Calculated properties

HSE12s gives a (110) film of CaMgAuIn (about 12 Å thick (on the ordered crystal's own axes), with Cd for the outermost In) a workfunction of 3.8 eV.
HSE06 gives a (001)-oriented Pd8InSn2 surface [Immm] (18.2-Å-thick slab) a workfunction of 4.7 eV.
GGA-PBEsol predicts that the (11-20) surface of V2S3 [R-3c] (8.4 Å film) has a workfunction of 5.1 eV.
GGA-PBEsol predicts that a (100)-oriented Hf2Nb2CN2 surface [Imm2] (6.6-Å-thick slab) has a workfunction of 3.1 eV.
r²SCAN+D3(BJ)-ATM predicts that a (110)-oriented CsCl-type CaPd surface (14.7-Å-thick slab) has a workfunction of 3.1 eV.
r²SCAN+SOC gives a free-standing 2D crystal of PdZrWSe6 (remark: doubtful) a workfunction of 5.6 eV.
HSE06 gives a (010)-oriented PtAu4Ag surface [Cmc2_1] (14.8-Å-thick slab) a workfunction of 5.0 eV.
AM05 predicts that a (110)-oriented Y3Pd2Al surface [P4/mmm] (9.8-Å-thick slab) has a workfunction of 2.7 eV.
GGA-PBEsol predicts that a (010)-oriented W2Mo2Co surface [Cm] (9.4-Å-thick slab) (remark: doubtful) has a workfunction of 4.0 eV.
MS-B86bl predicts that a (110)-oriented Ca2GaSi surface [Amm2] (8.9-Å-thick slab) has a workfunction of 3.1 eV.
r²SCAN+SOC predicts that a (010)-oriented Ta2W4Mo surface [Cm] (6.7-Å-thick slab) has a workfunction of 4.8 eV.
HSEsol+SOC predicts that a (110)-oriented Sc2HfCu surface [P4/mmm] (4.4-Å-thick slab) has a workfunction of 3.1 eV.